DFT results

r²SCAN+rVV10 predicts that the reaction Sb (adatom) + As (top layer) → Sb (top layer) + As (adatom) (an adatom's exchange into the top layer) on bare AlAs(110) (1.36 nm² cell) has a lower bound on the size of the imaginary frequency along the reaction coordinate at the TS of 58 cm^-1.

transition-state theory on HSE06-D3(BJ)//r²SCAN+rVV10 predicts that the reaction O-H* + Hf(NMe2)4 → O-Hf(NMe2)3* + HNMe2 (Hf(NMe2)4 = tetrakis(dimethylamido)hafnium) at a full inhibitor layer of acetylacetone (enol) (bound by Hacac + OH* → C5H7O2* + H2O; 3.3 per nm²), less one molecule per cell, on non-crystalline HfO2 with 6.7 surface OH groups per square nanometer (1.19 nm² cell, gas at 10 Pa) (remark: not checked against measurements; a surface atom is drawn up, over an unknown barrier; an unconfirmed saddle; one patch of a glass that a learned potential made; with estimated vibrations) has a log₁₀ of the net reaction rate per surface site (s⁻¹) at 150 °C, side reactions ignored of -14.9, a log₁₀ of the net reaction rate per surface site (s⁻¹) at 250 °C, side reactions ignored of -13.3 and a log₁₀ of the net reaction rate per surface site (s⁻¹) at 350 °C, side reactions ignored of -12.1.